{"formula": "(001) silicon with HfO₂ over an interlayer of SiO₂", "case": "Si atom (bonded to 2 O at 1.59 to 1.60 Å, 1 H at 1.65 Å and 1 Si at 2.30 Å; bonded to the added H; 0.2 Å into the Si from the Si/SiO2 interface at the channel's upper face) at interstitial H (charge +1; 0.9 Å into the Si from the Si/SiO2 interface at the channel's upper face) in a stack", "xc": "HSE06 ΔSCF", "remark": "atoms' shifts narrowly missed their lab check; one small model of the interface; the frozen core made Si's shifts 12% too large in test molecules", "Si 2p BE shift (zero at the mean line inside defect-free Si) [eV]": 2.92}